We ran harmonic transition-state theory on optB88-vdW//rev-vdW-DF2 on the loss of one N atom from adsorbed NH2N to the Mo(321) surface, leaving NH2* and N* (remark: the same calculation in rev-vdW-DF2 missed its lab check on barriers) and found that its log₁₀ of the forward rate constant kf (s⁻¹) at 200 °C is 9.1, its log₁₀ of the forward rate constant kf (s⁻¹) at 300 °C is 9.9, its log₁₀ of the forward rate constant kf (s⁻¹) at 400 °C is 10.4 and its common logarithm of the rate constant of the back reaction in s⁻¹ per site, at 300 °C and unit coverages is -12.0.
When the reaction RuO4* → RuO3* + O* on Al-terminated RuAl(100) precovered with 2.8 CH3CH(CH2)CH3 per nm² (slab area 1.07 × 10⁻¹⁴ cm² per cell) is calculated with harmonic transition-state theory on r2SCAN+rVV10//rev-vdW-DF2 (remark: the same calculation in rev-vdW-DF2 missed its lab check on clean surfaces' barriers; the surface itself rearranges; the layer rearranges into a higher form than its reference, and a lower one may exist; the barrier may be too high, as the path starts above the reactants' lowest state; no saddle, and the path may rise further; may be too fast, as any rise to the separated fragments isn't counted), the log₁₀ of the forward rate constant kf (s⁻¹) at 200 °C is 6.4, the log₁₀ of the forward rate constant kf (s⁻¹) at 300 °C is 7.6 and the log₁₀ of the forward rate constant kf (s⁻¹) at 400 °C is 8.4.